According to HSE06 with spin–orbit coupling, holes in MgCd2Se3 (Imm2) has a thermopower at 600 K for a doping level of 1e+18 cm⁻³ of 635 μV/K, a thermopower at 600 K for a doping level of 1e+19 cm⁻³ of 438 μV/K, a thermopower at 600 K for a doping level of 1e+20 cm⁻³ of 249 μV/K and a thermopower at 600 K for a doping level of 1e+21 cm⁻³ of 102 μV/K.